DFT results

Compound; Space group; System; Theory; Ionization energy [eV]
monoclinic In2Si2O7 (indium disilicate); #12; (110) surface plane; r2SCAN; 7.6
(010)-oriented monoclinic SiPN3 surface; #9; -; r2SCAN; 6.7